Calculated properties

Si-doped antipolar orthorhombic Pbca Hf0.5Zr0.5O2 with 6.25% of the cation sites occupied by Si, epitaxially strained to the (001) plane of the polar phase at -1% biaxial strain, in its own lowest-energy orientation, single Hf15Zr15Si2O64 SQS by HSE06 on r2SCAN+rVV10 geometries (remark: not checked against measurements; the monoclinic phase is strongly distorted) => energy relative to the monoclinic film 68.5 meV per formula unit